Simulation summary

Crystal & Space group & Functional & Shear modulus [GPa] & Young's modulus [GPa] & Poisson ratio & Density [g/cm³] & Hydrostatic bulk modulus [GPa] & Universal anisotropy index \\
\hline
Pt-Ag-Au compound Pt$_2$Ag$_3$Au & P$\bar{3}$m1 & DFT (r2SCAN) & 47.8 & 131 & 0.37 & 15.4 & 162 & 1.4 \\
La$_4$ON$_3$ & Cmmm & DFT (r2SCAN) & 70.5 & 180 & 0.27 & 7.00 & 133 & 0.02 \\
Ba$_2$InO$_3$Br & P4/nmm & DFT (r2SCAN) & 32.7 & 82.2 & 0.26 & 6.06 & 50.3 & 0.96 \\
scandium zirconium nickel silicide (ScZr$_2$Ni$_4$Si$_4$) & Immm & DFT (r2SCAN) & 108 & 268 & 0.23 & 6.11 & 168 & 0.06 \\